According to r2SCAN, Ra2TiSi2O8 (space group P4bm, no. 100) has a V/N of 15 Å³/atom.
According to r2SCAN, a (1 0 0)-oriented TlTaO3F2 surface (space group Cc, no. 9) (remark: may be polar) has a specific surface energy of 0.6 J/m^2.
According to Boltzmann transport at a constant relaxation time (r2SCAN's bands fitted to HSE06's, with spin-orbit coupling), dimorphite (tetraarsenic trisulfide) (temperature: 600, bands: hse06, doping: 21) has a Seebeck coefficient at 600 K and a hole concentration of 10²¹ cm⁻³ in the constant relaxation time approximation of 136 uV/K, a conductivity mass for p-type doping of 10²¹ cm⁻³ at 600 K of 2.93 m0, a Fermi surface complexity factor at a hole concentration of 10²¹ cm⁻³ and 600 K of 0.9, a maximum p-type power factor at 600 K (τ = 10 fs) of 19.4 μW/(cm K²), a doping-optimized p-type power factor along the most favorable axis at 600 K for a 10 fs scattering time of 26.3 μW/(cm K²) and a peak σS² along the most favourable axis relative to σS² along the least favourable axis at equal p-type doping (600 K) of 1.9.
According to r2SCAN, Na2As (space group I4/mcm, no. 140) has a minimum principal-axis plasma energy ħω_p,min of 1.22 eV, a second-largest principal plasma energy ħω_p as a fraction of the largest of 0.18, a total solar absorptance of a smooth, flat surface of 55 %, a daylight transmittance at a film thickness of 10 nm of 72 %, a plasmonic FOM (−Re ε/Im ε) at 555 nm of 0.00 and a reflectance R at λ = 555 nm of 48 %.
According to r2SCAN+rVV10, Cs2SiTe3 (space group C2/m, no. 12) has a V/N of 44 Å³/atom.
According to AMSET without the carriers' screening of phonons (r2SCAN's bands fitted to HSE06's, with spin-orbit coupling), Ag2ZnGeS4 (space group P-42m, no. 111) (temperature: 900, bands: hse06, carriers: holes, doping: 19) has a p-type Seebeck coefficient S (10¹⁹ cm⁻³, 900 K, AMSET) of 585 uV/K, an AMSET power factor S²σ at optimal hole doping at 900 K of 10.7 μW/(cm K²), a maximum p-type power factor along the best axis at 900 K from AMSET of 11.9 μW/(cm K²), an AMSET p-type PF_best/PF_worst at 900 K and the optimal doping for the best axis of 1.4 and a figure of merit zT at 900 K and optimal hole doping, using an assumed value of κl of 0.72.
According to HSE06, GeSi (space group P63mc) has a calculated band gap of 1.1 eV. When Si0.5Ge0.5 (alloy, amorphous) is measured, the optical gap is 1.43 eV (film, hydrogenated a-Si,Ge:H, about 50 at.% Ge, magnetron sputtered, Tauc plot).
According to r2SCAN, Ca2PdH4 (space group Pnma) has a modulus of rigidity (G) of 29 GPa and a Young's modulus E of 76 GPa.
At the r2SCAN+rVV10 level, YGeTe3 (space group Cmc21, no. 36) shows a ρ of 5.30 g/cm3, an energy above the convex hull of competing phases of 5 meV per atom and a crystal binding energy relative to isolated atoms of 4.04 eV/atom.
According to r2SCAN, Zr5Al2B8 (space group P-6m2, no. 187) has a ρ of 5.31 g/cm3, a crystal binding energy relative to isolated atoms of 6.53 eV/atom and a total density of states (TDOS) at EF of 0.289 per eV per atom.
At the r2SCAN level, a (1 2 -2)-oriented Li6Pd5As surface (space group P2/m, no. 10) shows a specific surface energy of 1.1 J/m^2.
At the r2SCAN+U level, Ni3WO6 (space group R3, no. 146) shows a net magnetic moment μ of 0.0 μB/atom.